First-principles data

ωB97M-V//r²SCAN+rVV10 predicts that the reaction Mo(CO)6 → Mo(CO)5* + CO at a full inhibitor layer of trimethoxy(phenyl)silane (bound by SiPh(OMe)3 + H* → SiC8H11O2* + CH4O; 2.1 per nm²) on amorphous SiO2 with 4.1 OH per nm² (1.45 nm² cell) (remark: not checked against measurements; from a constrained structure, not a true saddle; one patch of a glass that a learned potential made; the slab has a lower form) has a saddle-point energy relative to the isolated reactants of 0.98 eV, an energy barrier with respect to the adsorbed state of 1.64 eV and a transition-state destabilization by the inhibitor (positive if raised), inhibited minus uninhibited surface at their respective best sites of 0.77 eV.